DFT results

Within PBEsol, a (101) slab of MgBaPF (P4/nmm, no. 129) (7.8 Å film) is found to have a calculated band gap of 1.51 eV.
Within PBEsol, Al4Cu4S4TeSe3 (Pm, no. 6) is found to have a formation energy from the elements of -0.60 eV/atom.
Within HSE12, substitutional P on the Sb site (P_Sb) (next to 4 Se and 2 Te) in Bi4Sb2Se4Te5 (P1, no. 1) (1 in 4) is found to have a calculated max. energy gap near EF of 0.818 eV and a calculated ε(lowest unoccupied) − ε(highest occupied) of 0.818 eV.
A neutral As vacancy (V_As) (site 3 of 5) in Al6GaP2As5 (R3m, no. 160) (42-atom cell, from the pure elements) was studied in r2SCAN+D3(BJ) (remark: doubtful: it includes the strain energy of another functional's geometry), where its formation enthalpy equals 4.59 eV.
Within LDA, substitutional Sb on the Sn site (Sb_Sn) in ordered Sn0.125Ge0.75Si0.125 (Pm, no. 6) (1 in 4) is found to have a calculated ε(lowest unoccupied) − ε(highest occupied) of 0.000 eV.
Within HSE06, a (001) film of NaSbS2 (about 11 Å thick, with Tl for the outermost Na) is found to have an ionisation energy of 4.39 eV.
Within MS-PBEl, Ag2FeLa5 (Pbam, no. 55) is found to have an electronic density of states near the Fermi level (within about 0.4 eV) of 1.094 states/eV per atom.
A (11-20) slab of NbCrCN (R3m, no. 160) (9.2 Å film) was studied in HSE12s, where its calculated band gap equals 0.00 eV.
Within rVV10+SOC, Al5RhCa (P4/mmm, no. 123) is found to have an electronic density of states near the Fermi level (within about 0.4 eV) of 0.354 states/eV per atom.
Within r2SCAN, a (001) slab of KAt (Fm-3m, no. 225) (14.4 Å film) is found to have an ionisation energy of 5.69 eV.
A neutral Sb self-interstitial (Sb_i) in SnAlZr10Sb4 (C2, no. 5) (32-atom cell, from the pure elements) was studied in PBEsol, where its formation enthalpy equals 3.26 eV.
Within r2SCAN, Zr3TaWC5 (Cm) is found to have a lattice constant a of 5.620 Å, a b-axis lattice constant of 3.245 Å and a c-axis length of 13.32 Å.
ordered CaAl1.5Ga2.5 (C222, no. 21) was studied in PET-MAD-S 1.6 (machine-learned potential), where its transverse wave speed cT in a polycrystalline solid equals 2.125 km/s and its Debye characteristic temperature from elastic data equals 263.4 K.
Within HSE06, CsKZnSn (P21/m) is found to have a calculated max. energy gap near EF of 0.578 eV and a calculated ε(lowest unoccupied) − ε(highest occupied) of 0.578 eV.
Within HSE12s, a (100) slab of FeScSi (P4/nmm, no. 129) (7.8 Å film) is found to have a net spin moment of 0.91 μB per atom.
Within PET-OMat-S (machine-learned potential), MnFe5Ni6 (P4/mmm) is found to have a VRH shear modulus G of 81.93 GPa, a modulus of elasticity (Hill average) of 210.5 GPa, a C11 of 301.2 GPa, a C12 of 23.15 GPa, a C13 of 142.2 GPa and a C33 of 279.8 GPa.